crystal & system & theory & remark & binding energy before reaction (negative if bound) [eV] & energy of reaction, from isolated reactants to product [eV] \\
\hline
otherwise H-passivated Si(110) surface & reaction Sb(CH3)3(g) → Sb(CH3)2* + CH3* (dissociative adsorption) at two bonded surface atoms (bare Si and bare Si), surface supercell of 1.25 nm² & r2SCAN+rVV10 & not checked against measurements & -1.34 & -2.68 \\